Calculated properties

- NiIr (P4/mmm, tetragonal): DFT (LDA) calculated electronic band gap 0.00 eV
- BiRuFe₂O₆ (R3, rhombohedral): PET-OMat-S (machine-learned potential) (remark: not the ground state) incompressibility 143 GPa
- Co2CuIn (P3m1), on the lattice of Co2CuAl: RPBE (remark: doubtful) electron spin polarization in an energy window around E_F -53.46 %
- Al₃PAs₂ (I4̄m2, tetragonal), uniaxial [100] strain of -1.5%: RPBE energy relative to the unstrained structure 1.842 meV atom⁻¹, σ (uniaxial, tension positive) -1.702 GPa
- Ta₂NbMoC₄ (Cm, monoclinic), under biaxial strain of +2.4% in the (001) plane: DFT (PBE) d_max from C to its first coordination shell 2.331 Å, out-of-plane strain ε_⊥ for the (001) orientation -1.325 %
- delafossite CuInO₂ (R3̄m, rhombohedral): DFT (PBEsol) (remark: doubtful) mean electronic dielectric constant ε_∞ 5.521, mean long-wavelength refractive index 2.350
- CuGaAsCl (I2₁2₁2₁, orthorhombic), at p = 4 GPa: DFT (PBE) effective mass of electrons 0.11 mₑ
- Ga₃AlPAs₃ (Amm2, orthorhombic), uniaxial [010] strain of -0.8%: GLLB-SC hole effective mass m_h* harmonically averaged over directions 0.170 mₑ
- Ag₂Co₂AlGaO₆ (Pmm2, orthorhombic): DFT (PBE) (remark: not the ground state) mean density of states in a window of roughly ±0.4 eV centred on E_F 0.348 states/eV per atom, electron spin polarization in an energy window around E_F -89.80 %, largest single-site spin moment (m_max) 2.381 μ_B
- PbMgSSe (Pmm2, orthorhombic), cell parameters taken from PbCdSSe: DFT (LDA) calculated electronic band gap 0.55 eV
- B2 TiPd: PET-MAD-S 1.6 (machine-learned potential) formation energy per atom -0.47 eV/atom
- LiBGeO₄ (I4̄, tetragonal): DFT (PBE) calculated electronic band gap 4.77 eV
- YLu2F9 (P-3m1), +2% uniaxial strain along [11-20]: SevenNet-l3i5 (machine-learned potential) energy relative to the unstrained structure 2.213 meV atom⁻¹, σ (uniaxial, tension positive) 2.467 GPa
- ordered W₀.₅Mo₀.₅Se₂ (Pmmn, orthorhombic): PBE+D3(BJ) d_max from Mo to its first coordination shell 2.532 Å
- Al2NP (R3m): DFT (LDA) second-order elastic constant C44 51.00 GPa
- MgHgS2 (R3m), -1.6% uniaxial strain along [11-20]: HSE06@PBE calculated electronic band gap 1.74 eV